DFT results

InAl7N8 [Cm], Ru replacing Al (RuAl), atomically ordered alloy, substitution at the 4b Wyckoff site, 4 neighbouring N atoms, average site–N distance 1.90 Å by DFT (r2SCAN) => Ru–N nearest-neighbour bond length for charge +3 1.88 angstrom, off-center displacement of Ru (charge state +3) 0.08 angstrom, Ru–N nearest-neighbour bond length for charge +2 1.90 angstrom, off-center displacement of Ru (charge state +2) 0.11 angstrom, Ru–N nearest-neighbour bond length for charge +1 1.97 angstrom, off-center displacement of Ru (charge state +1) 0.14 angstrom